Relaxed structures from a DFT study of interstitial N at the coincidence interface of Al-terminated θ-CuAl2(001) with Ta-terminated WC-type TaN(0001)

They can include metastable forms and reference structures, such as a clean host or a free molecule. Learned potentials proposed many of the starting structures, and made any amorphous part.

A slab (Al62Cu31N46Ta60), relaxed in r2SCAN with the first 48 atoms held:
199
Lattice="6.0007 6.0007 0 -12.0015 6.0007 0 0 0 35.52" pbc="T T F"
N 1.68 2.054 13.746
N -9.531 5.256 13.701
N -1.928 5.659 13.749
N 5.671 6.046 13.747
N -4.745 6.469 13.737
N -7.523 7.259 13.728
N -5.535 9.249 13.729
N -1.137 2.862 13.8
N -3.934 3.651 13.75
N 3.668 4.057 13.757
N -6.737 4.447 13.77
N 0.883 4.844 13.791
N 2.879 6.842 13.792
N 0.071 7.654 13.776
N -2.721 8.462 13.771
Ta -2.366 4.076 15.233
Ta -5.137 4.861 15.187
Ta -7.973 5.676 15.172
Ta -0.339 6.023 15.22
Ta -10.721 6.429 15.155
Ta -3.154 6.846 15.186
Ta 1.687 8.048 15.224
Ta -8.712 8.436 15.191
Ta -3.969 9.682 15.174
Ta -6.727 10.421 15.196
Ta -1.525 1.22 15.271
Ta 0.488 3.234 15.269
Ta 2.478 5.23 15.32
Ta -5.948 7.657 15.251
Ta -1.124 8.832 15.311
Cu -6.841 4.748 17.242
Cu -3.059 8.53 17.239
Cu -9.945 7.494 17.337
Cu -5.804 11.642 17.342
Cu -2.603 2.602 17.419
Cu -0.912 4.29 17.423
Al -4.739 3.614 17.632
Al -9.335 5.018 17.601
Al -1.927 6.425 17.613
Al -4.758 6.456 17.589
Al 0.818 6.852 17.598
Al -8.035 9.699 17.561
Al -7.471 7.071 17.698
Al -5.394 9.16 17.7
Al -0.283 1.967 17.804
Al 1.44 4.119 17.8
Al 3.557 6.237 17.795
Al -1.16 8.836 18.72
Ta -1.534 1.257 6.513
Ta 0.467 3.257 6.513
Ta -2.331 4.054 6.514
Ta -5.13 4.853 6.507
Ta 2.467 5.257 6.514
Ta -7.932 5.655 6.5
Ta -0.33 6.055 6.515
Ta -10.735 6.457 6.503
Ta -3.13 6.854 6.507
Ta -5.932 7.655 6.5
Ta 1.67 8.055 6.515
Ta -8.734 8.458 6.504
Ta -1.129 8.854 6.508
Ta -3.931 9.655 6.5
Ta -6.734 10.458 6.504
N 1.665 2.059 7.98
N -1.133 2.856 7.989
N -3.932 3.654 7.987
N 3.666 4.058 7.981
N -6.732 4.454 7.979
N 0.868 4.856 7.99
N -9.534 5.257 7.973
N -1.931 5.655 7.987
N 5.665 6.058 7.98
N -4.732 6.455 7.978
N 2.867 6.856 7.99
N -7.534 7.257 7.973
N 0.069 7.655 7.988
N -2.731 8.455 7.979
N -5.534 9.258 7.973
Ta -1.528 1.251 9.416
Ta 0.472 3.252 9.415
Ta -2.326 4.049 9.414
Ta -5.126 4.849 9.405
Ta 2.473 5.251 9.417
Ta -7.927 5.65 9.396
Ta -0.326 6.05 9.416
Ta -10.729 6.452 9.398
Ta -3.125 6.85 9.405
Ta -5.927 7.65 9.397
Ta 1.674 8.05 9.416
Ta -8.729 8.452 9.401
Ta -1.125 8.849 9.409
Ta -3.927 9.65 9.396
Ta -6.729 10.452 9.401
N -9.531 5.253 10.846
N 1.668 2.058 10.859
N -1.13 2.853 10.879
N -3.93 3.651 10.87
N 3.667 4.057 10.863
N -6.73 4.449 10.861
N 0.871 4.853 10.88
N -1.928 5.653 10.87
N 5.666 6.056 10.86
N -4.731 6.454 10.858
N 2.871 6.853 10.88
N -7.53 7.255 10.851
N 0.07 7.653 10.875
N -2.726 8.454 10.861
N -5.531 9.254 10.851
Ta -1.529 1.252 12.337
Ta 0.471 3.251 12.336
Ta -2.327 4.05 12.325
Ta -5.129 4.849 12.31
Ta 2.473 5.251 12.34
Ta -7.926 5.649 12.295
Ta -0.324 6.051 12.329
Ta -10.73 6.453 12.293
Ta -3.126 6.852 12.31
Ta -5.928 7.651 12.303
Ta 1.673 8.048 12.329
Ta -8.728 8.453 12.305
Ta -1.126 8.85 12.333
Ta -3.925 9.65 12.295
Ta -6.73 10.452 12.306
Cu -3.783 1.987 19.345
Cu -9.138 8.384 19.32
Cu -6.727 10.836 19.291
Cu -0.328 5.458 19.356
Cu -6.37 5.253 19.471
Cu -3.561 8.002 19.467
Al -2.296 3.961 19.855
Al -10.622 6.294 19.883
Al -1.51 1.158 20.363
Al 0.53 3.171 20.386
Al -5.471 9.154 20.632
Al -5.536 3.151 20.73
Al 3.395 4.295 20.669
Al -4.302 5.964 20.695
Al 1.541 6.119 20.718
Al -7.383 7.197 20.69
Al -2.688 10.33 20.651
Al -1.466 7.221 20.769
Cu -9.503 8.086 21.637
Cu -6.416 11.237 21.608
Cu -3.482 2.198 21.711
Cu -0.544 5.12 21.721
Cu -6.525 5.158 21.877
Cu -3.521 8.158 21.868
Al 0.43 1.275 22.741
Al -7.422 9.16 22.834
Al -1.479 3.14 22.897
Al -4.431 4.23 22.897
Al 1.533 4.187 22.867
Al -2.556 6.089 22.938
Al 3.472 6.145 22.854
Al -8.552 6.067 23.015
Al 0.416 7.176 23
Al -1.531 9.104 23.041
Al -5.557 7.206 23.069
Al -4.495 10.167 23.053
Cu -9.473 8.179 24.037
Cu -6.514 11.265 24.022
Cu -3.544 2.227 24.086
Cu -0.501 5.139 24.206
Cu -6.418 5.036 24.309
Cu -3.574 8.179 24.357
Cu -5.951 9.026 24.926
Al 0.529 3.064 25.117
Al -10.474 6.178 25.052
Al -1.5 1.18 25.187
Al 3.584 4.164 25.23
Al 1.597 5.994 25.285
Al -7.549 7.119 25.358
Al -0.106 8.519 25.437
Al -2.524 10.229 25.433
Al -2.174 6.487 25.484
Cu -1.939 3.605 25.553
Al -4.239 4.488 25.563
Al -4.86 7.146 26.275
Cu -3.702 2.049 26.432
Cu -6.291 11.332 26.549
Cu -9.524 8.04 26.585
Cu -6.455 5.218 26.701
Cu -4.405 9.499 26.919
Al -0.528 4.893 27.039
Al -6.903 9.164 27.355
Al 0.084 1.824 27.473
Al 1.972 4.168 27.494
Al 3.747 6.193 27.627
Al -10.131 5.769 27.706
Al -1.286 7.428 27.807
Al -3.1 5.462 27.888
Al -4.989 3.335 28.098
Al 1.188 6.628 28.09
Al -2.204 2.971 28.173
Al -7.931 6.983 28.15
Al -2.113 10.015 28.259
N -6.341 4.401 28.743
Al -3.791 7.938 28.778
Al -5.658 6.117 29.009

A slab (Al62Cu31N46Ta60), relaxed in r2SCAN with the first 48 atoms held:
199
Lattice="6.0007 6.0007 0 -12.0015 6.0007 0 0 0 35.52" pbc="T T F"
N 1.68 2.054 13.746
N -9.531 5.256 13.701
N -1.928 5.659 13.749
N 5.671 6.046 13.747
N -4.745 6.469 13.737
N -7.523 7.259 13.728
N -5.535 9.249 13.729
N -1.137 2.862 13.8
N -3.934 3.651 13.75
N 3.668 4.057 13.757
N -6.737 4.447 13.77
N 0.883 4.844 13.791
N 2.879 6.842 13.792
N 0.071 7.654 13.776
N -2.721 8.462 13.771
Ta -2.366 4.076 15.233
Ta -5.137 4.861 15.187
Ta -7.973 5.676 15.172
Ta -0.339 6.023 15.22
Ta -10.721 6.429 15.155
Ta -3.154 6.846 15.186
Ta 1.687 8.048 15.224
Ta -8.712 8.436 15.191
Ta -3.969 9.682 15.174
Ta -6.727 10.421 15.196
Ta -1.525 1.22 15.271
Ta 0.488 3.234 15.269
Ta 2.478 5.23 15.32
Ta -5.948 7.657 15.251
Ta -1.124 8.832 15.311
Cu -6.841 4.748 17.242
Cu -3.059 8.53 17.239
Cu -9.945 7.494 17.337
Cu -5.804 11.642 17.342
Cu -2.603 2.602 17.419
Cu -0.912 4.29 17.423
Al -4.739 3.614 17.632
Al -9.335 5.018 17.601
Al -1.927 6.425 17.613
Al -4.758 6.456 17.589
Al 0.818 6.852 17.598
Al -8.035 9.699 17.561
Al -7.471 7.071 17.698
Al -5.394 9.16 17.7
Al -0.283 1.967 17.804
Al 1.44 4.119 17.8
Al 3.557 6.237 17.795
Al -1.16 8.836 18.72
Ta -1.534 1.257 6.514
Ta 0.467 3.257 6.513
Ta -2.331 4.055 6.514
Ta -5.13 4.853 6.507
Ta 2.467 5.257 6.514
Ta -7.932 5.655 6.5
Ta -0.331 6.055 6.515
Ta -10.735 6.458 6.503
Ta -3.13 6.854 6.507
Ta -5.932 7.655 6.5
Ta 1.67 8.055 6.515
Ta -8.734 8.458 6.504
Ta -1.129 8.854 6.508
Ta -3.931 9.655 6.5
Ta -6.734 10.458 6.504
N 1.665 2.059 7.98
N -1.133 2.856 7.989
N -3.932 3.654 7.987
N 3.666 4.059 7.981
N -6.732 4.454 7.979
N 0.868 4.857 7.99
N -9.534 5.257 7.973
N -1.931 5.655 7.987
N 5.665 6.059 7.98
N -4.732 6.455 7.978
N 2.868 6.856 7.99
N -7.534 7.258 7.973
N 0.069 7.655 7.988
N -2.731 8.455 7.979
N -5.534 9.258 7.973
Ta -1.528 1.251 9.416
Ta 0.472 3.252 9.416
Ta -2.326 4.05 9.414
Ta -5.126 4.849 9.405
Ta 2.473 5.252 9.417
Ta -7.927 5.65 9.396
Ta -0.326 6.05 9.416
Ta -10.729 6.452 9.399
Ta -3.125 6.85 9.405
Ta -5.927 7.651 9.397
Ta 1.674 8.05 9.416
Ta -8.729 8.453 9.401
Ta -1.125 8.849 9.409
Ta -3.926 9.65 9.396
Ta -6.729 10.452 9.401
N -9.531 5.253 10.846
N 1.668 2.058 10.859
N -1.13 2.853 10.879
N -3.93 3.651 10.87
N 3.667 4.057 10.863
N -6.73 4.449 10.861
N 0.871 4.853 10.88
N -1.928 5.653 10.87
N 5.666 6.056 10.86
N -4.731 6.454 10.858
N 2.871 6.853 10.88
N -7.53 7.255 10.851
N 0.071 7.653 10.875
N -2.726 8.454 10.861
N -5.532 9.254 10.851
Ta -1.528 1.252 12.337
Ta 0.471 3.251 12.337
Ta -2.327 4.05 12.325
Ta -5.129 4.849 12.311
Ta 2.473 5.251 12.34
Ta -7.926 5.649 12.295
Ta -0.324 6.051 12.329
Ta -10.73 6.453 12.293
Ta -3.126 6.853 12.31
Ta -5.928 7.652 12.303
Ta 1.673 8.048 12.33
Ta -8.728 8.454 12.305
Ta -1.126 8.85 12.333
Ta -3.925 9.65 12.295
Ta -6.73 10.452 12.306
Cu -3.778 1.975 19.35
Cu -9.15 8.398 19.321
Cu -6.736 10.846 19.298
Cu -0.325 5.454 19.369
Cu -6.326 5.252 19.453
Cu -3.547 8 19.46
Al -2.287 3.947 19.867
Al -10.626 6.299 19.883
Al -1.514 1.166 20.376
Al 0.519 3.179 20.395
Al -8.677 4.34 20.621
Al -5.464 9.158 20.627
Al -5.529 3.138 20.732
Al 3.38 4.308 20.678
Al -4.25 5.951 20.682
Al -7.394 7.198 20.655
Al 1.525 6.138 20.758
Al -1.465 7.213 20.775
Cu -9.51 8.097 21.642
Cu -6.422 11.237 21.612
Cu -3.467 2.204 21.737
Cu -0.553 5.129 21.744
Cu -6.507 5.175 21.834
Cu -3.508 8.166 21.855
Al 0.425 1.28 22.746
Al -7.445 9.16 22.827
Al -1.471 3.157 22.933
Al -4.406 4.235 22.87
Al 1.523 4.196 22.9
Al 3.46 6.157 22.883
Al -8.556 6.076 22.967
Al -2.555 6.111 23.009
Al -5.558 7.241 22.993
Al 0.427 7.18 23.031
Al -1.496 9.116 23.001
Al -4.485 10.167 23.04
Cu -9.487 8.178 24.049
Cu -6.515 11.259 24.006
Cu -3.555 2.245 24.148
Cu -6.373 5.094 24.231
Cu -0.482 5.157 24.244
Cu -3.574 8.191 24.341
Cu -5.97 8.987 24.897
Al -10.464 6.185 25.041
Al -1.469 1.184 25.206
Al 0.546 3.065 25.187
Al 3.607 4.088 25.266
Al -8.474 4.262 25.327
Al 1.662 5.987 25.317
Al -7.571 7.088 25.322
Al -4.179 4.532 25.52
Al -0.069 8.6 25.485
Cu -1.908 3.631 25.586
Al -2.07 6.65 25.551
Al -4.896 7.083 26.242
Cu -3.674 2.081 26.466
Cu -6.209 11.187 26.471
Cu -6.391 5.102 26.631
Cu -9.47 7.964 26.682
Cu -4.332 9.439 26.757
Al -0.434 4.988 26.997
Al -6.897 9.057 27.372
Al 0.078 1.678 27.494
Al 3.811 5.911 27.495
Al 1.929 4.103 27.556
Al -10.11 5.699 27.675
Al -2.966 5.462 27.855
Al -1.137 7.468 27.967
Al -7.742 6.722 28.128
Al -2.094 9.98 28.055
Al -2.078 2.946 28.241
Al -5.163 3.437 28.231
Al 1.333 6.633 28.246
N -3.761 2.224 28.57
Al -3.734 7.94 28.648
Al -5.431 5.939 28.995

A slab (Al62Cu31N46Ta60), relaxed in r2SCAN with the first 48 atoms held:
199
Lattice="6.0007 6.0007 0 -12.0015 6.0007 0 0 0 35.52" pbc="T T F"
N 1.68 2.054 13.746
N -9.531 5.256 13.701
N -1.928 5.659 13.749
N 5.671 6.046 13.747
N -4.745 6.469 13.737
N -7.523 7.259 13.728
N -5.535 9.249 13.729
N -1.137 2.862 13.8
N -3.934 3.651 13.75
N 3.668 4.057 13.757
N -6.737 4.447 13.77
N 0.883 4.844 13.791
N 2.879 6.842 13.792
N 0.071 7.654 13.776
N -2.721 8.462 13.771
Ta -2.366 4.076 15.233
Ta -5.137 4.861 15.187
Ta -7.973 5.676 15.172
Ta -0.339 6.023 15.22
Ta -10.721 6.429 15.155
Ta -3.154 6.846 15.186
Ta 1.687 8.048 15.224
Ta -8.712 8.436 15.191
Ta -3.969 9.682 15.174
Ta -6.727 10.421 15.196
Ta -1.525 1.22 15.271
Ta 0.488 3.234 15.269
Ta 2.478 5.23 15.32
Ta -5.948 7.657 15.251
Ta -1.124 8.832 15.311
Cu -6.841 4.748 17.242
Cu -3.059 8.53 17.239
Cu -9.945 7.494 17.337
Cu -5.804 11.642 17.342
Cu -2.603 2.602 17.419
Cu -0.912 4.29 17.423
Al -4.739 3.614 17.632
Al -9.335 5.018 17.601
Al -1.927 6.425 17.613
Al -4.758 6.456 17.589
Al 0.818 6.852 17.598
Al -8.035 9.699 17.561
Al -7.471 7.071 17.698
Al -5.394 9.16 17.7
Al -0.283 1.967 17.804
Al 1.44 4.119 17.8
Al 3.557 6.237 17.795
Al -1.16 8.836 18.72
Ta -1.534 1.257 6.513
Ta 0.467 3.257 6.513
Ta -2.331 4.054 6.514
Ta -5.13 4.853 6.507
Ta 2.467 5.257 6.514
Ta -7.932 5.655 6.5
Ta -0.33 6.055 6.515
Ta -10.735 6.457 6.503
Ta -3.13 6.854 6.507
Ta -5.932 7.655 6.5
Ta 1.67 8.055 6.515
Ta -8.734 8.458 6.504
Ta -1.129 8.854 6.508
Ta -3.931 9.655 6.5
Ta -6.734 10.458 6.504
N 1.665 2.059 7.98
N -1.133 2.856 7.989
N -3.932 3.654 7.987
N 3.666 4.059 7.981
N -6.732 4.454 7.979
N 0.868 4.856 7.99
N -9.534 5.257 7.973
N -1.931 5.655 7.987
N 5.665 6.059 7.98
N -4.731 6.455 7.978
N 2.868 6.856 7.99
N -7.534 7.257 7.973
N 0.069 7.655 7.988
N -2.731 8.455 7.979
N -5.534 9.258 7.973
Ta -1.528 1.251 9.416
Ta 0.472 3.252 9.415
Ta -2.326 4.05 9.414
Ta -5.126 4.849 9.405
Ta 2.473 5.251 9.417
Ta -7.927 5.65 9.396
Ta -0.326 6.05 9.416
Ta -10.729 6.452 9.399
Ta -3.125 6.85 9.405
Ta -5.927 7.651 9.397
Ta 1.674 8.05 9.416
Ta -8.729 8.452 9.401
Ta -1.125 8.849 9.409
Ta -3.926 9.65 9.396
Ta -6.729 10.452 9.401
N -9.531 5.253 10.846
N 1.668 2.058 10.859
N -1.13 2.853 10.879
N -3.93 3.651 10.87
N 3.667 4.057 10.863
N -6.73 4.449 10.861
N 0.871 4.853 10.88
N -1.928 5.653 10.87
N 5.666 6.056 10.86
N -4.731 6.454 10.858
N 2.871 6.853 10.88
N -7.53 7.255 10.851
N 0.071 7.653 10.875
N -2.726 8.454 10.862
N -5.531 9.254 10.851
Ta -1.529 1.252 12.337
Ta 0.471 3.251 12.336
Ta -2.327 4.05 12.325
Ta -5.129 4.849 12.31
Ta 2.473 5.251 12.34
Ta -7.926 5.649 12.295
Ta -0.324 6.051 12.329
Ta -10.73 6.453 12.293
Ta -3.126 6.852 12.31
Ta -5.928 7.652 12.303
Ta 1.673 8.048 12.33
Ta -8.728 8.453 12.305
Ta -1.126 8.85 12.333
Ta -3.925 9.65 12.295
Ta -6.73 10.452 12.306
Cu -3.781 1.983 19.345
Cu -9.134 8.395 19.323
Cu -6.736 10.84 19.307
Cu -0.32 5.455 19.359
Cu -6.34 5.245 19.459
Cu -3.552 7.996 19.458
Al -2.274 3.943 19.872
Al -10.624 6.293 19.898
Al -1.514 1.146 20.37
Al 0.539 3.178 20.393
Al -5.467 9.148 20.638
Al -2.677 10.321 20.63
Al -5.537 3.127 20.737
Al 3.388 4.296 20.701
Al -4.27 5.963 20.681
Al 1.533 6.132 20.738
Al -7.385 7.196 20.673
Al -1.469 7.205 20.763
Cu -9.508 8.083 21.642
Cu -6.421 11.224 21.637
Cu -3.456 2.206 21.717
Cu -0.55 5.119 21.731
Cu -6.515 5.161 21.846
Cu -3.512 8.163 21.853
Al 0.448 1.247 22.767
Al -1.46 3.137 22.924
Al -4.397 4.239 22.865
Al 1.54 4.19 22.887
Al 3.472 6.163 22.885
Al -7.454 9.158 22.859
Al -8.579 6.058 22.979
Al -2.546 6.114 22.993
Al -5.562 7.225 23.003
Al 0.437 7.162 23.014
Al -1.504 9.093 23.001
Al -4.505 10.152 23.075
Cu -3.544 2.237 24.114
Cu -9.476 8.159 24.063
Cu -6.532 11.253 24.061
Cu -6.376 5.062 24.243
Cu -0.486 5.147 24.229
Cu -3.571 8.16 24.347
Cu -5.981 8.958 24.902
Al 0.525 3.029 25.115
Al -10.521 6.21 25.121
Al -1.551 1.119 25.321
Al 3.583 4.11 25.317
Al 1.646 5.982 25.295
Al -7.576 7.043 25.328
Al -2.531 10.264 25.299
Cu -1.913 3.608 25.539
Al -4.215 4.451 25.545
Al -0.104 8.516 25.458
Al -2.151 6.546 25.571
Al -4.922 7.029 26.21
Cu -3.678 2.07 26.486
Cu -6.432 5.043 26.638
Cu -6.328 11.217 26.586
Cu -9.415 7.978 26.72
Cu -4.383 9.425 26.774
Al -0.429 4.926 26.971
Al -6.885 8.976 27.35
Al 0.202 1.832 27.511
Al 2.048 4.107 27.657
Al -10.179 5.688 27.738
Al -3.007 5.407 27.909
Al 3.946 6.248 27.897
Al -1.191 7.42 27.968
Al -2.165 9.928 28.008
Al -2.097 2.994 28.114
Al -5.11 3.37 28.096
Al -7.773 6.653 28.139
Al 1.272 6.663 28.158
Al -3.789 7.868 28.625
N 2.541 5.483 28.755
Al -5.484 5.834 28.993

A slab (Al62Cu31N46Ta60), relaxed in r2SCAN with the first 48 atoms held:
199
Lattice="6.0007 6.0007 0 -12.0015 6.0007 0 0 0 35.52" pbc="T T F"
N 1.68 2.054 13.746
N -9.531 5.256 13.701
N -1.928 5.659 13.749
N 5.671 6.046 13.747
N -4.745 6.469 13.737
N -7.523 7.259 13.728
N -5.535 9.249 13.729
N -1.137 2.862 13.8
N -3.934 3.651 13.75
N 3.668 4.057 13.757
N -6.737 4.447 13.77
N 0.883 4.844 13.791
N 2.879 6.842 13.792
N 0.071 7.654 13.776
N -2.721 8.462 13.771
Ta -2.366 4.076 15.233
Ta -5.137 4.861 15.187
Ta -7.973 5.676 15.172
Ta -0.339 6.023 15.22
Ta -10.721 6.429 15.155
Ta -3.154 6.846 15.186
Ta 1.687 8.048 15.224
Ta -8.712 8.436 15.191
Ta -3.969 9.682 15.174
Ta -6.727 10.421 15.196
Ta -1.525 1.22 15.271
Ta 0.488 3.234 15.269
Ta 2.478 5.23 15.32
Ta -5.948 7.657 15.251
Ta -1.124 8.832 15.311
Cu -6.841 4.748 17.242
Cu -3.059 8.53 17.239
Cu -9.945 7.494 17.337
Cu -5.804 11.642 17.342
Cu -2.603 2.602 17.419
Cu -0.912 4.29 17.423
Al -4.739 3.614 17.632
Al -9.335 5.018 17.601
Al -1.927 6.425 17.613
Al -4.758 6.456 17.589
Al 0.818 6.852 17.598
Al -8.035 9.699 17.561
Al -7.471 7.071 17.698
Al -5.394 9.16 17.7
Al -0.283 1.967 17.804
Al 1.44 4.119 17.8
Al 3.557 6.237 17.795
Al -1.16 8.836 18.72
Ta -1.534 1.257 6.513
Ta 0.467 3.257 6.513
Ta -2.331 4.054 6.514
Ta -5.13 4.853 6.507
Ta 2.467 5.257 6.514
Ta -7.932 5.655 6.5
Ta -0.33 6.055 6.515
Ta -10.735 6.457 6.503
Ta -3.13 6.854 6.507
Ta -5.932 7.655 6.5
Ta 1.669 8.055 6.515
Ta -8.734 8.458 6.504
Ta -1.129 8.854 6.508
Ta -3.931 9.655 6.5
Ta -6.734 10.458 6.504
N 1.665 2.059 7.98
N -1.133 2.856 7.989
N -3.932 3.654 7.987
N 3.666 4.058 7.981
N -6.732 4.454 7.979
N 0.868 4.856 7.99
N -9.534 5.257 7.973
N -1.931 5.655 7.987
N 5.665 6.058 7.98
N -4.732 6.455 7.978
N 2.867 6.856 7.99
N -7.534 7.257 7.973
N 0.069 7.655 7.988
N -2.731 8.455 7.979
N -5.534 9.257 7.973
Ta -1.528 1.251 9.416
Ta 0.472 3.252 9.415
Ta -2.326 4.049 9.414
Ta -5.126 4.849 9.405
Ta 2.473 5.251 9.417
Ta -7.927 5.65 9.396
Ta -0.326 6.05 9.416
Ta -10.729 6.452 9.399
Ta -3.125 6.85 9.405
Ta -5.927 7.65 9.397
Ta 1.674 8.05 9.416
Ta -8.729 8.452 9.401
Ta -1.125 8.849 9.409
Ta -3.927 9.65 9.396
Ta -6.729 10.452 9.401
N -9.531 5.253 10.846
N 1.668 2.058 10.859
N -1.13 2.853 10.879
N -3.93 3.651 10.87
N 3.667 4.057 10.863
N -6.73 4.449 10.861
N 0.871 4.853 10.88
N -1.928 5.653 10.87
N 5.666 6.056 10.86
N -4.731 6.454 10.858
N 2.871 6.853 10.88
N -7.53 7.255 10.851
N 0.071 7.653 10.875
N -2.726 8.453 10.862
N -5.531 9.254 10.851
Ta -1.529 1.252 12.337
Ta 0.471 3.251 12.336
Ta -2.327 4.05 12.325
Ta -5.129 4.849 12.311
Ta 2.473 5.251 12.34
Ta -7.926 5.649 12.295
Ta -0.324 6.051 12.329
Ta -10.73 6.453 12.293
Ta -3.126 6.852 12.31
Ta -5.928 7.652 12.303
Ta 1.673 8.048 12.33
Ta -8.728 8.453 12.305
Ta -1.126 8.85 12.333
Ta -3.925 9.65 12.295
Ta -6.73 10.452 12.305
Cu -3.792 2.003 19.339
Cu -9.161 8.384 19.321
Cu -6.718 10.847 19.308
Cu -0.333 5.436 19.362
Cu -6.316 5.269 19.455
Cu -3.545 8.021 19.467
Al -2.287 3.958 19.872
Al -10.61 6.285 19.897
Al -1.496 1.151 20.347
Al 0.528 3.171 20.388
Al -8.647 4.347 20.633
Al -5.454 9.157 20.646
Al -5.538 3.159 20.741
Al 3.4 4.271 20.671
Al -4.24 5.966 20.694
Al 1.571 6.09 20.654
Al -7.407 7.205 20.667
Al -1.462 7.192 20.747
Cu -6.419 11.23 21.639
Cu -3.442 2.215 21.686
Cu -9.533 8.068 21.65
Cu -0.523 5.12 21.759
Cu -6.505 5.189 21.847
Cu -3.459 8.197 21.858
Al 0.41 1.248 22.807
Al 3.449 6.144 22.822
Al -7.517 9.149 22.83
Al 1.516 4.143 22.875
Al -4.398 4.279 22.886
Al 0.492 7.141 22.857
Al -5.538 7.275 22.918
Al -1.485 3.172 22.967
Al -8.564 6.06 22.986
Al -2.514 6.141 23.003
Al -1.407 9.142 23.011
Al -4.49 10.153 23.078
Cu -3.574 2.196 24.069
Cu -9.527 8.102 24.091
Cu -6.593 11.239 24.055
Cu -6.415 5.239 24.298
Cu -0.502 5.231 24.323
Cu -3.403 8.144 24.317
Cu -6.066 8.964 24.803
Al 0.473 3.009 25.131
Al -10.458 6.025 25.086
Al -1.545 1.165 25.219
Al 1.854 5.733 25.227
Al -0.056 7.586 25.42
Al 3.699 3.845 25.478
Al -4.488 4.214 25.533
Al -7.699 7.03 25.467
Cu -2.06 3.651 25.565
Al -5.033 6.987 25.695
Al -1.79 9.676 25.65
Al -2.518 6.193 25.803
Cu -4.169 9.706 26.177
Cu -3.741 1.901 26.418
Cu -6.405 11.183 26.563
Cu -9.695 7.861 26.68
Al -0.426 4.81 26.97
Cu -6.306 5.358 27.007
Al -6.367 8.827 27.345
Al -0.041 1.813 27.533
Al 2.03 4.057 27.566
Al 3.73 6.23 27.702
N -2.852 6.685 27.673
Al -5.383 3.196 27.833
Al -10.361 5.603 27.78
Al -1.237 7.465 27.981
Al -2.38 3.082 28.097
Al 1.167 6.528 28.113
Al -3.868 8.215 28.198
Al -8.117 4.127 28.274
Al -3.94 5.343 28.334
Al -8.129 6.844 28.257
Al -5.876 6.939 29.302
